r²SCAN+rVV10 predicts that the etch step *RuO2Cl + *Cl → RuO2Cl2(g) (the Ru is an adatom, and takes Cl from the terrace) on Ru(0001) with 1.0 Cl per nm² on its terrace (1.01 nm² cell) (remark: not checked against measurements; the initial surface has a lower form) has an energy of reaction with the products at infinite separation of 6.47 eV.

r²SCAN+rVV10//rev-vdW-DF2 gives the reaction CH3CH2C(O)CHCHCHCH* + O* → CH3CH2C(O)CHCHCCH* + OH* on the Mo(110) surface (remark: not checked against measurements) a ΔE_rxn (species adsorbed separately) of 0.48 eV.